DFT results

formula, symmetry, case, theory, remark, shortest Br-Al interatomic distance [angstrom], shortest Br-Ir interatomic distance [angstrom], distance from Br to the nearest ideal Al lattice site [angstrom], bromine hopping distance [angstrom]
IrAl, Pm-3m, "Br migration by the interstitial mechanism, at the highest saddle for diffusion in three dimensions, Br next to 4 Al and 2 Ir", DFT-r2SCAN, "the real crystal is probably full of vacancies, unlike this ideal one", 2.16, 2.22, 1.58, 1.37